NaCl-type SnSe (110), film 14.7 angstroms in thickness / DFT-PBEsol / specific surface energy 0.44 J/m^2
monoclinic HfSSe (space group C2/m, monoclinic), two-dimensional structure, N = 2 layers / r2SCAN+D3(BJ) / conduction band minimum below the vacuum level 5.02 eV